At the r2SCAN+SOC level, tetragonal Ag1 Ba1 Mg1 (space group I4/mmm) shows a DOS near EF (about ±0.2 eV) of 0.693 states/eV per atom.